Calculated properties

According to r2SCAN+rVV10, U(C2O4)2·2H2O (space group C2/c) has a mean Bader basin volume V$_{Bader}$ of U of 15.6 Å3, a mean Bader basin volume V$_{Bader}$ of H of 1.8 Å3, a mean Bader basin volume V$_{Bader}$ of C of 5.1 Å3 and a mean Bader basin volume V$_{Bader}$ of O of 15.4 Å3.

According to r2SCAN meta-GGA, Ba3SrCa2Mo2O12 (space group P-4m2) has a mean Bader basin volume V$_{Bader}$ of Ba of 23.0 Å3, a mean Bader basin volume V$_{Bader}$ of Sr of 18.1 Å3, a mean Bader basin volume V$_{Bader}$ of Ca of 10.6 Å3, a mean Bader basin volume V$_{Bader}$ of Mo of 8.2 Å3 and a mean Bader basin volume V$_{Bader}$ of O of 13.9 Å3.

At the r2SCAN meta-GGA level, In$_{14}$BiSb (space group Amm2) shows a mean Bader basin volume V$_{Bader}$ of In of 27.0 Å3, a mean Bader basin volume V$_{Bader}$ of Bi of 32.1 Å3 and a mean Bader basin volume V$_{Bader}$ of Sb of 32.0 Å3.

At the r2SCAN meta-GGA level, Ba$_{3}$Au$_{4}$Zn$_{2}$In$_{2}$ (space group P$\bar{3}$m1) shows a mean Bader basin volume V$_{Bader}$ of Ba of 28.0 Å3, a mean Bader basin volume V$_{Bader}$ of Au of 33.7 Å3, a mean Bader basin volume V$_{Bader}$ of Zn of 22.3 Å3 and a mean Bader basin volume V$_{Bader}$ of In of 25.3 Å3.

At the r2SCAN meta-GGA level, ScAgZn (space group P6$_{3}$/mmc) shows a mean Bader basin volume V$_{Bader}$ of Sc of 12.0 Å3, a mean Bader basin volume V$_{Bader}$ of Ag of 24.0 Å3 and a mean Bader basin volume V$_{Bader}$ of Zn of 18.2 Å3.

At the r2SCAN+U level, CsMoO(P2O7) (space group P21/c) shows a mean Bader basin volume V$_{Bader}$ of Cs of 37.3 Å3, a mean Bader basin volume V$_{Bader}$ of Mo of 9.8 Å3, a mean Bader basin volume V$_{Bader}$ of P of 2.8 Å3 and a mean Bader basin volume V$_{Bader}$ of O of 16.4 Å3.

At the r2SCAN meta-GGA level, ScTaRu (space group I4/mmm) shows a mean Bader basin volume V$_{Bader}$ of Sc of 18.2 Å3, a mean Bader basin volume V$_{Bader}$ of Ta of 15.3 Å3 and a mean Bader basin volume V$_{Bader}$ of Ru of 24.2 Å3.

At the r2SCAN meta-GGA level, K3Hg2 (space group Immm) shows a mean Bader basin volume V$_{Bader}$ of K of 29.0 Å3 and a mean Bader basin volume V$_{Bader}$ of Hg of 61.3 Å3.